Simulation summary

monoclinic FeCo$_5$ (Cm) was studied in DFT-PBEsol, where its average distance between Co and its 12 nearest neighbours equals 2.454 angstrom.
Within vdW-DF-cx, N substituting for O (site 1 of 6) in NbV3O8 (Pmm2) (6.25% N) is found to have a DOS near E$_F$ (about ±0.4 eV) of 0.354 states/eV per atom, a spin polarisation near the Fermi level of 57.63 %, a total spin moment m$_s$ of the cell of 6.542 Bohr magnetons and a maximum site-projected spin moment of 1.103 Bohr magnetons.
In experiments on bulk WO3 (P21/c), the band gap is 2.7 eV. The (100) surface of tetragonal WO3 (P4/ncc) (7.9 Å film) was studied in DFT-HSE06, where its calculated band gap equals 3.46 eV.
Within DFT-PBEsol, orthorhombic CuAuTe (010) (Cmcm) (8.9 Å thin film) is found to have a calculated band gap of 0.00 eV.
Within DFT-PBE, trigonal Cu$_6$BrCl$_5$ (P31m) is found to have a calculated density of 4.304 g/cc, an average distance from each atom to its closest neighbor of 2.348 angstrom, a unit-cell edge length a of 6.680 angstrom, a cell length c of 6.374 angstrom, an average distance between Cl and its 4 nearest neighbours of 2.352 angstrom and an average distance between Br and its 4 nearest neighbours of 2.474 angstrom.
Within DFT-PBE, a nitrogen-on-carbon substitution in rhombohedral Ti$_2$CO (R$\bar{3}$m) (1-in-7 replacement) is found to have a DOS near E$_F$ (about ±0.4 eV) of 0.397 states/eV per atom.
A two-dimensional structure of monoclinic Ta$_2$MoReS$_8$ (Cm) (1 layer thick) was studied in r2SCAN+rVV10, where its DOS near E$_F$ (about ±0.2 eV) equals 0.321 states/eV per atom.
The (110) surface of LaO (Fm-3m) (10.8 Å film) was studied in DFT-PBEsol, where its DOS near E$_F$ (about ±0.2 eV) equals 0.587 states/eV per atom.
Within DFT-PBEsol, monoclinic FeCo$_2$Ni$_2$ (100) (C2/m) (10.6 Å thin film) is found to have an electron work function of 4.74 eV.
The neutral sulfur self-interstitial in trigonal InGa$_3$Se$_3$S (P3m1) (32-atom simulation cell) was studied in PBE+D3(BJ) (remark: doubtful), where its calculated maximum gap around the Fermi energy equals 0.708 eV.
Within rVV10, the (001) surface of AlCu (C2/m) (21.6 Å film) (remark: doubtful: it includes the strain energy of another functional's geometry) is found to have a surface energy σ of 1.18 J/m².
Within DFT (LDA), Fe substituting for Nb in NbSSe (P-3m1) (1 in 8) (remark: doubtful: it includes the strain energy of another functional's geometry) is found to have a ΔE$_{sub}$ of 1.78 eV.